DFT results

[an independent-particle absorption spectrum (r²SCAN, shifted to HSE06's gap)] Ba3SiO5 (#140): theoretical absorption onset relative to the band gap = 0.55 eV
[G₀W₀@PBEsol] fcc Fe23B6: electron lifetime at 2 eV (G0W0 on PBEsol) = 3.1 fs, electron λ_inel (2 eV, G₀W₀ on PBEsol) = 0.4 nm, electron λ_inel (5 eV, G₀W₀ on PBEsol) = 0.4 nm, quasihole lifetime at 2 eV from one-shot GW on top of PBEsol = 3.0 fs, inelastic mean free path λ_h for holes at 2 eV from one-shot GW with a PBEsol starting point = 0.2 nm, λ_maj/λ_min for 2 eV electrons (G0W0/PBEsol) = 11.8
[r²SCAN+rVV10] telluronevskite (Bi3TeSe2), (0001)-oriented surface: electron work function = 4.50 eV
[r2SCAN] (111) CuBaO2 surface (#63): E_surf = 0.57 J/m2